DFT results

compound	case	method	remark	quadrupole coupling C_Q of ⁷¹Ga [MHz]
a-InGaZnO4 (low density, 5.24 g/cc)	Ga atom (bonded to 5 O at 1.85 to 2.15 Å), defect-free, quenched sample 2	HSE06 on r2SCAN geometries	such values missed their lab check; a learned potential made the glass	-18.0